Computed values

La₂MnPt₃Ga₄ (#115) | DFT (r2SCAN) | nearest neighbours (Pt–Ga) 2.53 Å | nearest neighbours (Mn–Ga) 2.59 Å | nearest neighbours (La–Pt) 3.26 Å
Hf₂AgIn (#123) | DFT (r2SCAN) | nearest neighbours (Hf–Ag) 2.98 Å | nearest neighbours (In–In) 3.10 Å
SrLa₄Te₆ (#63) | r2SCAN+rVV10 | nearest neighbours (La–Te) 3.14 Å | nearest neighbours (Sr–Te) 3.28 Å
Na₂LiVF₆ (#14) | r2SCAN+U | nearest neighbours (V–F) 1.94 Å | nearest neighbours (Li–F) 2.02 Å | nearest neighbours (Na–F) 2.27 Å
Y₂InSn (#11) | DFT (r2SCAN) | nearest neighbours (In–Sn) 2.93 Å | nearest neighbours (Y–In) 3.13 Å | nearest neighbours (Y–Sn) 3.16 Å
CePrO2Te (I4mm) | DFT (r2SCAN) | nearest neighbours (Ce–O) 2.35 Å | nearest neighbours (Pr–O) 2.38 Å | nearest neighbours (Pr–Te) 3.53 Å
Ca₅Al₂P₆ (#55) | DFT (r2SCAN) | nearest neighbours (P–P) 2.26 Å | nearest neighbours (Al–P) 2.36 Å | nearest neighbours (Ca–P) 2.89 Å
NaLa₅S₈ (#82) | DFT (r2SCAN) | nearest neighbours (La–S) 2.89 Å | nearest neighbours (Na–S) 2.95 Å
BaAu2As2 (P21/m) | DFT (r2SCAN) | nearest neighbours (Au–As) 2.63 Å | nearest neighbours (Ba–Au) 3.33 Å
Ba₂Ag₃AlSn₄ (#115) | DFT (r2SCAN) | nearest neighbours (Ag–Sn) 2.78 Å | nearest neighbours (Al–Sn) 2.84 Å | nearest neighbours (Ba–Sn) 3.60 Å
BaMgHgCl₆ (#149) | r2SCAN+rVV10 | nearest neighbours (Mg–Cl) 2.51 Å | nearest neighbours (Hg–Cl) 2.67 Å | nearest neighbours (Ba–Cl) 3.07 Å
Cu₂Ge₃O₈ (#12) | r2SCAN+U | nearest neighbours (Ge–O) 1.83 Å | nearest neighbours (Cu–O) 2.00 Å
K₃In₂Bi₂ (#71) | r2SCAN+rVV10 | nearest neighbours (In–In) 2.73 Å | nearest neighbours (In–Bi) 2.89 Å | nearest neighbours (K–Bi) 3.67 Å | nearest neighbours (K–In) 3.76 Å
YCdIO₆ (#163) | DFT (r2SCAN) | nearest neighbours (I–O) 1.89 Å | nearest neighbours (Y–O) 2.26 Å | nearest neighbours (Cd–O) 2.36 Å
CaScAu4Ga2 (R-3m) | DFT (r2SCAN) | nearest neighbours (Au–Ga) 2.74 Å | nearest neighbours (Sc–Au) 2.74 Å | nearest neighbours (Ca–Au) 3.03 Å
Pb₃EuCl₈ (#166) | r2SCAN+rVV10 | nearest neighbours (Eu–Cl) 2.86 Å | nearest neighbours (Pb–Cl) 2.91 Å
CrFe₃Rh₄ (#123) | DFT (r2SCAN) | nearest neighbours (Fe–Rh) 2.58 Å | nearest neighbours (Cr–Rh) 2.63 Å
TiCo3Al2 (Cmmm) | DFT (r2SCAN) | nearest neighbours (Ti–Co) 2.47 Å | nearest neighbours (Co–Al) 2.49 Å
SrMgPt₂Al₂ (#164) | DFT (r2SCAN) | nearest neighbours (Pt–Al) 2.54 Å | nearest neighbours (Mg–Al) 2.84 Å | nearest neighbours (Sr–Pt) 3.44 Å
SrRh3B2 (P6/mmm) | DFT (r2SCAN) | nearest neighbours (Rh–B) 2.19 Å | nearest neighbours (Sr–Sr) 2.93 Å
Sc₆SeO₁₂ (#148) | DFT (r2SCAN) | nearest neighbours (Se–O) 1.81 Å | nearest neighbours (Sc–O) 2.02 Å
SrPtGa₂ (#63) | DFT (r2SCAN) | nearest neighbours (Pt–Ga) 2.58 Å | nearest neighbours (Sr–Pt) 3.09 Å
Y₃Fe₂Si₃ (#63) | DFT (r2SCAN) | nearest neighbours (Fe–Si) 2.38 Å | nearest neighbours (Y–Si) 2.91 Å
La7PdPt4 (Cm) | DFT (r2SCAN) | nearest neighbours (La–Pt) 2.91 Å | nearest neighbours (La–Pd) 2.95 Å